Calculated properties

crystal & system & method & remark & result \\
\hline
a-SiO₂ (4.1 OH/nm²) & etch step (*O)2Si(OH)2 + HF(g) → (*O)SiF(OH)2 + *OH (HF breaking the Si-O back bond; once the site has reacted with 1 H2O), initial d(Si-O) = 1.61, 1.63, 1.63, 1.63 Å at the reacting Si, 1.63 Å bond broken, cell area 1.45 nm² & r²SCAN+rVV10 & one patch of a glass that a learned potential made; one site of one small amorphous model; the surface is metastable, as it has a lower form & ZPE(TS) − ZPE(adsorbed reactant) -0.03 eV; ΔZPE (separated reactants → TS) 0.05 eV; ZPE correction to E_ads (before reaction) 0.08 eV; zero-point vibrational energy (ZPVE) contribution to the reaction energy from isolated reactants to product 0.07 eV \\
Si(111) with one Cl bonded to every outermost Si atom & etch step Cl2(g) → Cl (held as an anion, near the surface but with no covalent bond to it) + Cl (on its neighbour Si and the site's own Si), with the surface's Si-Si (the named bond) parted (the first reaction of Cl2 near the Si-Si back bond of (*Si)2SiCl2; once the site has reacted with 1 Cl2), 1.15 nm² slab cell & r²SCAN+rVV10 & an adsorbed atom starts beneath the surface; includes the strain of a crowded layer & zero-point vibrational energy correction to the barrier from the adsorbed state -0.01 eV; ΔZPE of the transition state relative to the separated reactants 0.00 eV; zero-point energy correction to the pre-reaction adsorption energy 0.01 eV; change in zero-point energy from the separated reactants to the product 0.01 eV \\
Si₀.₅Ge₀.₅(100)(2×1) with two H per dimer (one on each atom) & etch step (*Ge)Si(OH)3 + H2O(g) → *GeH + Si(OH)4(g) (H2O breaking the last Si-Ge back bond; once the site has reacted with 2 H2O), initial d(Si-O) = 1.63, 1.64, 1.64 Å and d(Si-Ge) = 2.39 Å at the reacting Si, 2.39 Å bond broken, cell area 1.22 nm² & r²SCAN+rVV10 & one random arrangement of the alloy & ZPE(TS) − ZPE(adsorbed reactant) 0.02 eV; ΔZPE (separated reactants → TS) 0.12 eV; ZPE correction to E_ads (before reaction) 0.1 eV \\